With r²SCAN+rVV10, we obtain for the reaction O-AlEt2* + NH3 → O-AlEt(NH2)* + C2H6 (co-reactant's ligand exchange; following O-H* + AlEt3 → O-AlEt2* + C2H6; the grafted Al is bonded to one O and one OH of the surface) on hydroxylated α-cristobalite SiO2(101) with 4.9 single silanols per nm² (1.63 nm² supercell) a Bader atomic charge Q(O) of the reacting atom in the transition-state structure of -1.53 e, a Bader atomic charge Q(Al) of the reacting atom in the transition-state structure of 2.48 e, a Bader atomic charge Q(C) of the reacting atom in the transition-state structure of -0.62 e and a Bader atomic charge Q(N) of the reacting atom in the transition-state structure of -1.32 e.

Calculations on one Ar atom in hydrogenated amorphous silicon (a-Si:H) containing 10% hydrogen (H12Si108 supercell) (site: one cell's bottleneck, ring: 11 Si, center to nearest atom of undisturbed glass: 0.77 Å, shortest contact: Ar–H 2.27 Å) with r²SCAN on r²SCAN+rVV10 geometries (remark: not checked against measurements; a learned potential made the glass) yield an activation energy for permeation, from the gas phase to the top of the easiest path through the glass of 3.22 eV and a migration barrier from the lowest-energy site to the highest saddle point on the most favorable path through the glass of 2.41 eV.

Calculations on ZrO2, tetragonal, S.G. P42/nmc, 6.25% of cation sites occupied by Ge (epitaxially strained to the (111) plane of the polar phase at +3% biaxial strain, in its own lowest-energy orientation, single Zr30Ge2O64 SQS) with r²SCAN (remark: not checked against measurements; the tetragonal cell is distorted, and is tetragonal only on average) yield an orientationally averaged ε_∞ of 4.93.

Calculations on the reaction SiH3(NiPr2) → C6H16NSi* + H* (by C-H scission; SiH3(NiPr2) = (diisopropylamino)silane) at a full inhibitor layer of aniline (bound by aniline → C6H6N* + ½ H2; 5.4 per nm²) on clean Cu(111) (1.48 nm² slab cell, gas phase at 10 Pa) with transition-state theory on rev-vdW-DF2//r²SCAN+rVV10 (remark: not checked against measurements; a surface atom is drawn up, over an unknown barrier; from a constrained structure, not a true saddle; the final products' energy is unknown; with estimated vibrations) yield a log₁₀ of the net reaction rate per surface site (s⁻¹) at 150 °C, side reactions ignored of -35.0, a log₁₀ of the net reaction rate per surface site (s⁻¹) at 250 °C, side reactions ignored of -28.6 and a log₁₀ of the net reaction rate per surface site (s⁻¹) at 350 °C, side reactions ignored of -24.1.

With r²SCAN+rVV10, we obtain for an unsupported (10-10) nanosheet of 8 cation layers taken from the wurtzite polymorph of AlN (P6_3mc) (zero adsorbate coverage) (remark: not checked against measurements; the k-mesh can miss a band edge) a bulk-referenced electron affinity (average of the two surfaces) of 1.33 eV.

Calculations on Mo on Ga's site in wurtzite GaN (P63mc) (charge +1, 2 unpaired electrons, no free-carrier scattering, 1e20 defects/cm³, averaged over directions) with PBEsol (partly with r²SCAN force constants) + T-matrix and Boltzmann transport (remark: the same calculation in r2SCAN missed its lab check on dopants that give free carriers; the defect's scattering is probably a little low; leaves out scattering by the defect's spin or reorientation; from a small supercell, whose images affect the defect strongly) yield a relative decrease in lattice thermal conductivity κ_L at room temperature of 42 % and an added lattice thermal resistivity Δ(1/κ_L) at room temperature of 3.2 m K/kW.

With HSE, we obtain for Mn in an interstitial position in polar orthorhombic zirconium oxide (remark: a lower state may be missing; this method missed its lab check on levels) a spectral width of the emission at room temperature (e⁻ capture, initial q = +3) of 0.85 eV.

With detailed balance with unit sticking on optB88-vdW//rev-vdW-DF2, we obtain for AlF3 adsorbed on Mo(321) (remark: the same calculation in rev-vdW-DF2 missed its lab check on binding energies) a desorption rate constant at 200 °C, log10(k/s⁻¹) of -11.2, a desorption rate constant at 300 °C, log10(k/s⁻¹) of -6.4 and a desorption rate constant at 400 °C, log10(k/s⁻¹) of -3.1.

With r²SCAN + Boltzmann transport with a constant mean free path, we obtain for NbSe3 (P21/m) (r2SCAN structure, axes b < a < c) (remark: this method missed its lab check; without dispersion, so weakly bound layers or chains may lie too far apart; so anisotropic that a polycrystal's value can lie far from the mean; numerically unsure, as it hardly conducts in one direction) an apparent Hall density at T = 295 K based on the magnitude of the average R_H of 0.0986 ×10²² cm⁻³.

With transition-state theory on RPBE//r²SCAN+rVV10, we obtain for the reaction Si2H6(g) → SiH3* + SiH3* (dissociative adsorption; the two halves go to facing atoms of two dimer rows) at whichever two nearby dimer atoms give the lowest path (bare Si and bare Si) on clean Si(001)-2×1, calculated in a cell of four dimers (1.18 nm² cell) (remark: r2SCAN+rVV10 missed its lab check on barriers; a spin crossing wasn't calculated; a state with two lone dangling bonds may have a lower, spin-polarized form) a decadic logarithm of the rate per available site in 1/s, from the gas phase over the barrier, at 1 Torr and 400 °C of -4.0, a decadic logarithm of the rate per available site in 1/s, from the gas phase over the barrier, at 1 Torr and 600 °C of -2.6, a decadic logarithm of the rate per available site in 1/s, from the gas phase over the barrier, at 1 Torr and 800 °C of -1.6 and a decadic logarithm of the rate per available site in 1/s, from the gas phase over the barrier, at 1 Torr and 1000 °C of -1.0.

With ωB97M-V//r²SCAN+rVV10, we obtain for HfCl4 adsorbed on a full inhibitor layer of ethanethiol (bound by EtSH + OH* → C2H5S* + H2O; 3.3 per nm²), less one molecule per cell, on non-crystalline HfO2 with 6.7 surface OH groups per square nanometer (surface cell area 1.19 nm²) (remark: not checked against measurements; includes a rearrangement of the surface; one patch of a glass that a learned potential made) an energy of molecular adsorption, with negative values meaning bound of -2.34 eV.

With GGA-PBEsol, we obtain for AlN (wurtzite), Mg content 33.3% and V content 16.7% of cation sites (cell and ions relaxed to zero stress, single Al24Mg16V8N48 SQS cell) (remark: the same calculation in r2SCAN+rVV10 missed its lab check; the gap is narrow, which makes responses unsure; functionals disagree widely) an electromechanical coupling coefficient k_t² of 21.6 %.

With PBE0-D3(BJ), we obtain for the gas-phase reaction GeH3(tBu) → GeH2 + isobutane (remark: not checked against measurements) a ΔH(298 K) of reaction of 137.6 kJ/mol and a ΔS(298 K, 1 bar) for the reaction of 160 J/(mol K).

With HSE06 (partly with r²SCAN force constants), we obtain for wurtzite InN (P63mc) a maximum phonon frequency of 18.5 THz, a direction-averaged v_ST of 2.79 km/s, a fast S-wave velocity V_S1 averaged over propagation directions of 2.97 km/s and an orientation-averaged P-wave velocity V_P of 5.74 km/s.

With B2GP-PLYP-D3(BJ)//ωB97X-D3(BJ), we obtain for Rh(NH2)(OAc)2(g) dissociating to Rh(NH2)(OAc)(g) and OAc(g) (remark: not checked against measurements) a BDE(0 K) of 3.29 eV.

Calculations on the reaction Ru(EtCp)(dmpd)* → Ru(cyclo[C(CHCH3)CHCHCHCH])(dmpd)* + H* on Ru(0001) precovered with 7.5 O per nm² (1.59 nm² cell, dmpd: 2,4-dimethylpentadienyl) with rev-vdW-DF2 (remark: the barrier may be too high, as the path starts above the reactants' lowest state) yield a d(C–H) at the transition state for the bond being cleaved of 1.65 Å, a ν‡ (magnitude of the imaginary frequency, fixed slab) of 813 1/cm, a transition-state net Bader charge of the adsorbate of 0.25 e and a ZPE correction to the forward barrier of -0.21 eV.